Calculated properties

[DFT-r2SCAN] wurtzite GaN (space group P63mc), interstitial Ti, charge +4, atom: N with 1 Ti at 1.82 Å and 3 Ga at 2.03 to 2.07 Å, 1.8 Å from the defect: Bader charge of N (ground state) = -1.47 e, change in the Bader charge of N (from the perfect crystal) = 0.14 e
[HSE06-D3(BJ)//r²SCAN+rVV10] hydroxylated monoclinic HfO2(-111) with 2.3 terminal and 2.3 bridging OH/nm², reaction O-H* + NiCp2 → O-Ni(C5H5)* + CpH (first ligand exchange), 1.31 nm² cell (remark: not checked against measurements; a structure isn't fully relaxed): reaction energy (from the separated reactants to the separated products) = 0.17 eV, desorption energy of the gaseous product = 0.66 eV
[DFT-PBEsol] Ge, phosphorus at a substitutional site paired with boron at a substitutional site (PGe–BGe), at the measured lattice, charge 0, C3v symmetry, local vibrational mode: the highest of 4, 2-fold degenerate: harmonic wavenumber (64-site cell, one k-point) = 527 cm-1
[HSEsol] rhombohedral perovskite AlLaO3, magnesium at the aluminum position paired with fluorine at the oxygen position (MgAl–FO), in its lowest form at each charge (remark: rough, as the host's stress is far from linear; not checked against measurements): relaxation volume (charge 0) = 6.5 Å³, slope of the formation energy with tensile biaxial strain in the (001) plane (charge 0) = -143 meV/%, slope of the formation energy with tensile strain under uniaxial stress along [100] (charge 0, minimum over orientations) = -33 meV/%, slope of the formation energy with tensile strain under uniaxial stress along [100] (charge 0, maximum over orientations) = -21 meV/%